Simulation summary

We ran RPBE//r2SCAN+rVV10 on the reaction Ru(EtCp)2 → Ru(EtCp)* + EtCp* (dissociative adsorption) on Ru(0001) with O adatoms occupying one in four hcp hollows in a (2×2) array (A = 1.01 nm² per surface cell) (remark: not checked against measurements) and found that its adsorption energy before reaction (negative if bound) is 0.52 eV, its reaction energy (from the separated reactants to the product) is 1.92 eV and its reaction energy (from the separated reactants to the product, at the best site found) is 1.61 eV.